According to DFT-HSE06, AgTaO3 [C2/m] has a calculated minimum direct band gap of 3.287 eV.

At the MS0 level, RbSrCO₃F [#187] (biaxial ε∥ = +2%, (10-10) plane) shows a calculated minimum direct band gap of 4.739 eV.